We ran DFT-PBEsol on Ga3AlPN2As in Pm and found that its cell volume per atom is 16 Å³/atom.
We ran DFT-PBEsol on a neutral U vacancy in UV2 in Fd-3m (24-atom cell) (remark: doubtful: the average over energy may be far from the value at the Fermi level itself, and can even change the other way) and found that its D(E) averaged from about 0.4 eV below to about 0.4 eV above EF is 1.919 states/eV per atom.
When the (001) face of Pb4SnTe5 in I4/mmm (t_film = 16.0 Å) is calculated with DFT-HSE06, the specific surface energy is 0.2 J m⁻².
When the (001) face of Sb4Sc5Se in Immm (t_film = 10.1 Å) is calculated with SOGGA (remark: doubtful: it includes the strain energy of another functional's geometry), the specific surface energy is 1.3 J m⁻².
When the (110) face of MoRu2 in C2/m (t_film = 10.5 Å) is calculated with DFT-PBEsol, the theoretical band gap Eg is 0.0 eV.
We ran HSE06+D3(BJ) on Bi2Ga3SbSe6Te3 in P31m and found that its theoretical band gap Eg is 0.0 eV.
We ran optPBE-vdW on Cu4MoPt5 in P4/mmm and found that its D(E) averaged from about 0.2 eV below to about 0.2 eV above EF is 0.759 states/eV per atom.
We ran DFT-r2SCAN on a film with its surfaces parallel to the (10-10) planes of BiNa3Sb2Sr3 (~14 Å thick, indexed on the ordered crystal's axes, outermost Sr replaced by Eu) and found that its electron affinity is 2.3 eV.
When a neutral Hf(Nb) center in Hf4N4Nb in I4/m (36-atom host supercell) is calculated with vdW-DF3-opt1, the D(E) averaged from about 0.4 eV below to about 0.4 eV above EF is 0.348 states/eV per atom.
We ran HSEsol on NiSiSr in P213 and found that its D(E) averaged from about 0.4 eV below to about 0.4 eV above EF is 0.211 states/eV per atom.
We ran rev-vdW-DF2 on Ge2SSeSn2Te2 in Pm and found that its cell volume per atom is 27 Å³/atom.
We ran PET-OMat-S+D3(BJ) (machine-learned potential) on a neutral Si(Al) center in AlKO4Si in I-4 (28-atom simulation cell, with respect to the elemental phases) and found that its E_f is 2.6 eV.